Simulation summary

gas-phase dissociation W(C2Me2)(CO)4 → W(C2Me2)(CO)3 + CO, C2Me2: 2-butyne by r²SCAN-D4//ωB97X-D3(BJ) (remark: not checked against measurements) -> bond dissociation energy (BDE) at 0 K 2.03 eV
dissociative electron capture by gaseous SeF₂ to give SeF + F⁻ by PBE0-D3(BJ)//ωB97X-D3(BJ) (remark: not checked against measurements) -> minimum energy thermochemically required for the reaction at 0 K 0.25 eV
alpha-quartz SiO₂ (space group P3₂21), substitutional vanadium on the silicon site, charge -1, spin 1, about C2 symmetry, nucleus: O with 2 Si at 1.61 to 1.63 Å, 4.04 Å from the atom with the most spin, mean of 2 alike by hybrid DFT (HSE06) -> principal component of A(¹⁷O) with the smallest absolute value -0.15 MHz, oxygen-17 hyperfine interaction tensor eigenvalue with the middle absolute value -0.17 MHz, largest-magnitude principal value of the ¹⁷O hyperfine tensor -0.79 MHz, core-polarisation term of the isotropic ¹⁷O HFCC 0.04 MHz
amorphous oxide with a metal composition of In:Ga:Zn = 5:1:3, O atom (bonded to 3 In and 1 Zn at 2.06 to 2.23 Å), pristine structure from quench run 4 by LAK on r²SCAN geometries (remark: such values missed their lab check; a learned potential made the glass; the sign means little, as η is near 1) -> ¹⁷O quadrupole coupling C_Q (eQV_zz/h) -0.93 MHz